Simulation summary

## polar o-phase (Pca21) ZrO₂ (111) film with 6 layers of metal ions and vacuum on both sides, polar axis along c, 1×2 supercell (92 Å²) with 2 OH⁻ adsorbed on the positive surface and 2 H⁺ on the negative surface, 2 La substituting for Zr and 1 oxygen vacancy, dopants in the outermost cation layer of the negative polar surface
LDA on r2SCAN+rVV10 geometries results
remark: the same calculation in r2SCAN+rVV10 missed its lab check; includes a lasting rearrangement of the host
relative energy of La at this site vs. the film center (negative if more stable here): -1.458 eV per La

## polar o-phase (Pca21) Hf₀.₅Zr₀.₅O₂ (010) film with 6 layers of metal ions and vacuum on both sides, polar axis c, Hf and Zr in alternate planes, 2×1 cell, bare, doped with 1 La for Hf and 1 interstitial H per 53 Å² cell, dopants in the outermost cation layer
one-shot HSE06 on r2SCAN+rVV10 orbitals and geometries results
remark: the same calculation in r2SCAN+rVV10 missed its lab check; the doped film is only metastable with the dopants in the middle; includes a lasting rearrangement of the host with the dopants in the middle
relative energy of La at this site vs. the film center (negative if more stable here): -1.787 eV per La